Calculated properties

Formula	Symmetry	Method	Plasma frequency [eV]	Rms Fermi velocity [×10⁵ m/s]	Resistivity times mean free path [×10⁻¹⁶ Ω m²]	Lowest plasma frequency [eV]	Highest plasma frequency [eV]	Resistivity times mean free path along best axis [×10⁻¹⁶ Ω m²]
La₁₂InSn₃	P4/mmm	r²SCAN	3.29	3.38	16.5	3.19	3.35	16.0